Calculated properties

AuKI2 in P6_3/mmc / AM05 / electron effective mass 0.53 m0
TiY3B8 in P6/mmm / MS-B86bl (remark: doubtful: it includes the strain energy of another functional's geometry) / ΔH_mix relative to YB2 (P6/mmm) and TiB2 (P6/mmm) 67.72 meV atom⁻¹
Al2PSb in R3m / DFT-r2SCAN / density 3.467 g/cc / average nearest-neighbour interatomic distance 2.453 Å / length of lattice vector a 4.113 Å / unit cell dimension c 20.27 Å / average distance from the Al site to its 4 nearest neighbors 2.528 Å
CuVZr in Imma / DFT-PBEsol (remark: doubtful) / bulk resistivity at room temperature 152.5 uOhm cm
Pb4GeSn3 in Cmm2, +3.6% uniaxial strain along [001] / PET-MAD-S 1.6 (machine-learned potential) / average volume per atom 37.1 Å3/atom
ZnCuCa2 in R3m / r²SCAN+D3(BJ) / formation energy per atom -0.12 eV atom⁻¹
ZnSrLiF6 in P312, -0.75% biaxial strain in the (0001) plane / DFT-r2SCAN / ε_⊥ (normal to the (0001) plane) 0.786 %
CsCuC2 in P42/mmc, +1.5% uniaxial strain along [110] / DFT-r2SCAN / frequency of the lowest Γ-point optical mode (negative values denote imaginary frequencies) 28.66 1/cm / mean electronic dielectric constant ε_∞ 3.524 / isotropically averaged refractive index n(λ → ∞) 1.877
GaTaB in P2_1/m / MACE-MPA-0 (machine-learned potential) / highest Γ-point phonon frequency of the simulation cell 745.6 1/cm
HgCdS2 in I-42d, +0.5% biaxial strain in the (100) plane / DFT-HSE06 / calculated band gap 1.19 eV
ZnNi2Sc3 in P4/mmm / DFT-HSE06 / average volume per atom 16.7 Å3/atom
Li2KCs3P2 in Pm / PET-OMAD-S (machine-learned potential) (remark: doubtful: it relaxed to a cell whose proportions differ from the given one's by over 8%) / average volume per atom 32.3 Å3/atom